First-principles data

r2SCAN-L predicts that C₂Ta₂TiV (Pm, monoclinic) has a N(E) within ~0.2 eV of E_F of 0.396 states/eV per atom.
r²SCAN gives Lu₂Ni₃Rh (R-3m, rhombohedral) a N(E) within ~0.2 eV of E_F of 0.873 states/eV per atom.
GGA-PBEsol gives Co₅NbTi₄ (P4/mmm, tetragonal) (under an applied pressure of 1.5 GPa) a N(E) within ~0.2 eV of E_F of 0.978 states/eV per atom, a spin polarization ratio near the Fermi energy of 13.06 % and a highest spin magnetic moment among all atomic sites of 0.784 μB.
GGA-PBEsol gives Au₂P₂Zr (P-3m1, trigonal) a N(E) within ~0.2 eV of E_F of 0.151 states/eV per atom.
r2SCAN+rVV10 predicts that Nb2Ni (I4/mcm) has a N(E) within ~0.2 eV of E_F of 1.088 states/eV per atom.
HSE06 predicts that AuCaSi₃ (I4mm, tetragonal) (in the CaCuSi₃ lattice) has a N(E) within ~0.2 eV of E_F of 0.191 states/eV per atom.
optPBE-vdW gives CaMg₃ (I4/mmm, tetragonal) a N(E) within ~0.2 eV of E_F of 0.628 states/eV per atom.
LDA predicts that scandium monotelluride (ScTe) (P6₃/mmc, hexagonal) (under an applied pressure of 4.5 GPa) has a N(E) within ~0.2 eV of E_F of 0.479 states/eV per atom.
r²SCAN gives Al₂RhTi (P4mm, tetragonal) (in the TiAgAl₂ lattice) a N(E) within ~0.2 eV of E_F of 0.635 states/eV per atom and a ⟨v_F⟩ of 3.027 10⁵ m/s.
r²SCAN predicts that PdSb₃Zr₂ (P-4m2, tetragonal) (+3% (001) biaxial strain, out-of-plane dimension fixed) has a N(E) within ~0.2 eV of E_F of 0.498 states/eV per atom, an energy relative to the unstrained structure of 28.61 meV per atom and a mean in-plane stress (negative in compression) of 6.325 GPa.
LAK gives magnesium dicarbide (MgC₂) (P6/mmm, hexagonal) (in the MgB₂ lattice) a N(E) within ~0.2 eV of E_F of 0.400 states/eV per atom and a ⟨v_F⟩ of 7.681 10⁵ m/s.
r²SCAN predicts that Sr3PdAs4 (Immm) (-1.2% biaxial strain in the (001) plane) has a N(E) within ~0.2 eV of E_F of 0.246 states/eV per atom, an energy relative to the unstrained structure of 2.397 meV per atom and a mean in-plane stress (negative in compression) of -1.174 GPa.
TM gives Nb₃Ni (Pm-3n, cubic) a N(E) within ~0.2 eV of E_F of 1.143 states/eV per atom.
WC gives AsO₂Y₂ (I4/mmm, tetragonal) a N(E) within ~0.2 eV of E_F of 0.159 states/eV per atom.
r²SCAN gives gray tin (elemental tin) (uniaxially strained by +0.8% along [001]) a N(E) within ~0.2 eV of E_F of 0.032 states/eV per atom, an energy relative to the unstrained structure of 0.331 meV per atom and a uniaxial stress (tension positive) of 0.364 GPa.
HSE06 predicts that HfPSe (Immm, orthorhombic) has a N(E) within ~0.2 eV of E_F of 0.137 states/eV per atom.
r²SCAN gives AuLiNb (Cmme, orthorhombic) (under an applied pressure of 12 GPa) a N(E) within ~0.2 eV of E_F of 0.498 states/eV per atom.
BEEF-vdW predicts that molybdenum mononitride (MoN) (P6₃/mmc, hexagonal) (uniaxially strained by -0.75% along [0001]) has a N(E) within ~0.2 eV of E_F of 0.401 states/eV per atom, an energy relative to the unstrained structure of 1.250 meV per atom and a uniaxial stress (tension positive) of -4.956 GPa.
GGA-PBEsol predicts that CoGaSn (F-43m) has a N(E) within ~0.2 eV of E_F of 0.673 states/eV per atom, a ⟨v_F⟩ of 5.931 10⁵ m/s, a Hill shear modulus of 45.15 GPa, a Young's modulus E in the Hill approximation of 120.5 GPa, an elastic stiffness constant C11 of 182.1 GPa and an elastic stiffness constant C12 of 90.57 GPa.
GGA-PBEsol predicts that VFe3 (Pm-3m) (-0.5% uniaxial strain along [111]) (remark: doubtful) has a N(E) within ~0.2 eV of E_F of 0.948 states/eV per atom, a ⟨v_F⟩ of 3.674 10⁵ m/s, a spin polarization ratio near the Fermi energy of -34.91 %, a highest spin magnetic moment among all atomic sites of 1.084 μB, an energy relative to the unstrained structure of 0.350 meV per atom and a uniaxial stress (tension positive) of -2.056 GPa.
AM05 gives CrB-type niobium monoboride (+0.8% biaxial strain parallel to (001)) a N(E) within ~0.2 eV of E_F of 0.242 states/eV per atom, a ⟨v_F⟩ of 5.965 10⁵ m/s, an energy relative to the unstrained structure of 2.539 meV per atom and a mean in-plane stress (negative in compression) of 4.676 GPa.
r2SCAN+D3(BJ) predicts that NbSe₃TeW (P3m1, trigonal) has a N(E) within ~0.2 eV of E_F of 0.537 states/eV per atom.
BEEF-vdW predicts that ordered Sn₀.₆Ge₀.₄ (Imm2, orthorhombic) (under an applied pressure of 2 GPa) has a N(E) within ~0.2 eV of E_F of 0.108 states/eV per atom.
r2SCAN+SOC gives AgCuMgZr (F-43m, cubic) a N(E) within ~0.2 eV of E_F of 0.455 states/eV per atom and a ⟨v_F⟩ of 5.027 10⁵ m/s.